Calculated properties

1. intermetallic MgZr3Fe8 [P-4m2, No. 115]: r²SCAN maximum local moment m_max 2.49 μB, magnetic polarization J 0.95 T, absolute spin polarisation at the Fermi level 7 %, energetic preference for ferromagnetism over the lowest-lying alternative ordering 87 meV per magnetic atom
2. CrTi2Te4 [C2/m]: r2SCAN+rVV10 maximum local moment m_max 3.59 μB, magnetic polarization J 0.40 T, absolute spin polarisation at the Fermi level 99 %, energetic preference for ferromagnetism over the lowest-lying alternative ordering 16 meV per magnetic atom
3. Ag13OsO6 (silver osmium oxide) [Fm-3c, No. 226]: r²SCAN maximum local moment m_max 0.29 μB, magnetic polarization J 0.03 T, absolute spin polarisation at the Fermi level 53 %, energetic preference for ferromagnetism over the lowest-lying alternative ordering 6 meV per magnetic atom
4. intermetallic Ru2MoGa [Fm-3m, No. 225]: r²SCAN maximum local moment m_max 0.58 μB, magnetic polarization J 0.00 T, absolute spin polarisation at the Fermi level 0.0 %, energetic preference for ferromagnetism over the lowest-lying alternative ordering -10.2 meV per magnetic atom
5. LiNi2CrO4 (lithium nickel chromium oxide) [P2/m, No. 10]: r2SCAN+U (remark: the magnetic order is undecided) maximum local moment m_max 2.51 μB, magnetic polarization J 1.15 T, energetic preference for ferromagnetism over the lowest-lying alternative ordering 0.0 meV per magnetic atom
6. intermetallic Ti2WCo9 [R3m, No. 160]: r²SCAN maximum local moment m_max 1.41 μB, magnetic polarization J 0.60 T, absolute spin polarisation at the Fermi level 53 %
7. Li2CoP2 (lithium cobalt phosphide) [P-4m2, No. 115]: r²SCAN (remark: the magnetic order is undecided) maximum local moment m_max 0.37 μB, magnetic polarization J 0.09 T, absolute spin polarisation at the Fermi level 2 %, energetic preference for ferromagnetism over the lowest-lying alternative ordering 0.1 meV per magnetic atom
8. Mn(OH)Br [P63mc]: r2SCAN+rVV10 maximum local moment m_max 4.20 μB, magnetic polarization J 0.00 T, energetic preference for ferromagnetism over the lowest-lying alternative ordering -13 meV per magnetic atom
9. SrMnSbF [P4/nmm, No. 129]: r²SCAN maximum local moment m_max 4.12 μB, magnetic polarization J 0.00 T, energetic preference for ferromagnetism over the lowest-lying alternative ordering -347 meV per magnetic atom
10. MnGeTe2 [Pm, No. 6]: r2SCAN+rVV10 maximum local moment m_max 4.41 μB, magnetic polarization J 0.00 T, energetic preference for ferromagnetism over the lowest-lying alternative ordering -76 meV per magnetic atom
11. CrPS [Pmn21, No. 31]: r2SCAN+rVV10 maximum local moment m_max 2.75 μB, magnetic polarization J 0.71 T, energetic preference for ferromagnetism over the lowest-lying alternative ordering 14 meV per magnetic atom
12. Ba2NbO4 (barium niobium oxide) [I4/mmm, No. 139]: r2SCAN+rVV10 maximum local moment m_max 0.26 μB, magnetic polarization J 0.00 T, absolute spin polarisation at the Fermi level 0.0 %, energetic preference for ferromagnetism over the lowest-lying alternative ordering -12 meV per magnetic atom
13. YPd3B2 [P6/mmm]: r²SCAN (remark: the magnetic order is undecided) maximum local moment m_max 0.15 μB, magnetic polarization J 0.00 T, absolute spin polarisation at the Fermi level 0.0 %, energetic preference for ferromagnetism over the lowest-lying alternative ordering -2 meV per magnetic atom
14. ZrMnAs (zirconium manganese arsenide) [P-62m, No. 189]: r²SCAN maximum local moment m_max 3.34 μB, magnetic polarization J 0.00 T, absolute spin polarisation at the Fermi level 0.0 %, energetic preference for ferromagnetism over the lowest-lying alternative ordering -44 meV per magnetic atom
15. LiV2WO6 (lithium vanadium tungsten oxide) [R3, No. 146]: r²SCAN maximum local moment m_max 1.68 μB, magnetic polarization J 0.00 T
16. Li5Ni2CrO4F4 [C2/m]: r2SCAN+U maximum local moment m_max 2.49 μB, magnetic polarization J 0.00 T, energetic preference for ferromagnetism over the lowest-lying alternative ordering -4 meV per magnetic atom
17. Ni3FeO4 (nickel iron oxide) [C2/m, No. 12]: r2SCAN+U maximum local moment m_max 3.37 μB, magnetic polarization J 0.00 T, energetic preference for ferromagnetism over the lowest-lying alternative ordering -99 meV per magnetic atom
18. Na2TiNiH6 (sodium titanium nickel hydride) [P4/mmm, No. 123]: PBEsol (remark: the magnetic order is undecided) maximum local moment m_max 0.15 μB, magnetic polarization J 0.04 T, absolute spin polarisation at the Fermi level 13 %, energetic preference for ferromagnetism over the lowest-lying alternative ordering 2 meV per magnetic atom
19. TlNiO3 [P21/c]: r2SCAN+U maximum local moment m_max 1.55 μB, magnetic polarization J 0.22 T, energetic preference for ferromagnetism over the lowest-lying alternative ordering 18 meV per magnetic atom
20. intermetallic LaY6Ni [P-3m1, No. 164]: r²SCAN maximum local moment m_max 0.28 μB, magnetic polarization J 0.00 T, absolute spin polarisation at the Fermi level 0.0 %, energetic preference for ferromagnetism over the lowest-lying alternative ordering -40 meV per magnetic atom
21. SrNiO2 (strontium nickel oxide) [Fd-3m, No. 227]: r2SCAN+U maximum local moment m_max 1.71 μB, magnetic polarization J 0.47 T, energetic preference for ferromagnetism over the lowest-lying alternative ordering 2 meV per magnetic atom
22. YCrF6 [R-3]: r2SCAN+U maximum local moment m_max 2.39 μB, magnetic polarization J 0.00 T, energetic preference for ferromagnetism over the lowest-lying alternative ordering -1 meV per magnetic atom
23. Tl2FeGaS4 (thallium iron gallium sulfide) [C2, No. 5]: r2SCAN+rVV10 maximum local moment m_max 3.63 μB, magnetic polarization J 0.00 T, energetic preference for ferromagnetism over the lowest-lying alternative ordering -38 meV per magnetic atom
24. intermetallic Ti6NbMo [R-3m, No. 166]: r²SCAN (remark: the magnetic order is undecided) maximum local moment m_max 0.82 μB, magnetic polarization J 0.00 T, absolute spin polarisation at the Fermi level 0.0 %
25. Be2Nb2O5 (beryllium niobium oxide) [R3m, No. 160]: r²SCAN maximum local moment m_max 0.08 μB, magnetic polarization J 0.02 T, absolute spin polarisation at the Fermi level 77 %, energetic preference for ferromagnetism over the lowest-lying alternative ordering 4.9 meV per magnetic atom
26. Li2IrAu [Imm2]: r²SCAN maximum local moment m_max 0.45 μB, magnetic polarization J 0.09 T, absolute spin polarisation at the Fermi level 2 %, energetic preference for ferromagnetism over the lowest-lying alternative ordering 7.9 meV per magnetic atom
27. alpha-manganese arsenide [P63/mmc, No. 194]: PBE maximum local moment m_max 2.87 μB, magnetic polarization J 1.05 T, absolute spin polarisation at the Fermi level 27 %, energetic preference for ferromagnetism over the lowest-lying alternative ordering 2 meV per magnetic atom [measured: ordered moment = 3.5 μB (NiAs type, powder, for Mn, 130 K, magnetic form factor extrapolated to zero scattering vector, neutron diffraction), saturation magnetisation = 1.09 T (low temperature, T to 0 K)]
28. CaPaP2 (calcium protactinium phosphide) [Fd-3m, No. 227]: r²SCAN maximum local moment m_max 0.37 μB, magnetic polarization J 0.06 T, absolute spin polarisation at the Fermi level 32 %, energetic preference for ferromagnetism over the lowest-lying alternative ordering 7 meV per magnetic atom
29. intermetallic LaHgCd [P-6m2, No. 187]: r²SCAN maximum local moment m_max 0.12 μB, magnetic polarization J 0.03 T, absolute spin polarisation at the Fermi level 23 %, energetic preference for ferromagnetism over the lowest-lying alternative ordering 5 meV per magnetic atom
30. tetragonal CoSe [P4/nmm]: PBE maximum local moment m_max 0.07 μB, magnetic polarization J 0.03 T, absolute spin polarisation at the Fermi level 12 %, energetic preference for ferromagnetism over the lowest-lying alternative ordering 1 meV per magnetic atom
31. PbCrSe2 [Cmcm]: r²SCAN maximum local moment m_max 3.32 μB, magnetic polarization J 0.00 T, energetic preference for ferromagnetism over the lowest-lying alternative ordering -176 meV per magnetic atom
32. Ca2Y7As6 (calcium yttrium arsenide) [P-3m1, No. 164]: r²SCAN maximum local moment m_max 0.07 μB, magnetic polarization J 0.00 T, absolute spin polarisation at the Fermi level 0.0 %, energetic preference for ferromagnetism over the lowest-lying alternative ordering -101 meV per magnetic atom